First-principles data

compound	space group	case	functional	calculated band gap [eV]
Fe6SiGe	P4/mmm	spins ferromagnetic	PBEsol+SOC	0.00
S1 Se1 Te2 W2	P3m1, #156	-	rev-vdW-DF2	0.44
Mg-Cd-Sc-Ag compound MgCdSc₃Ag	I4/mmm, #139	+2% (110) biaxial strain, out-of-plane dimension fixed	GGA-PBEsol	0.00
Pt-Au-Ni-Sn compound Pt₃Au₃NiSn	Amm2, #38	-	r2SCAN meta-GGA	0.00
NiAs-type niobium monosulfide	-	uniaxial [11-20] strain of -2.25%	PBEsol+DMFT	0.00
Cl3 O1 P1	Pmn2₁, #31	at 3 gigapascals	evGW@r2SCAN	8.97
Ca1 Ge1 O7 Si1 Zr1	P1, #1	-2.4% (001) biaxial strain, out-of-plane dimension fixed	GGA-PBEsol	4.69
strontium tantalum hydride SrTaH₇	P2₁/m, #11	at 12 gigapascals	HSEsol	1.61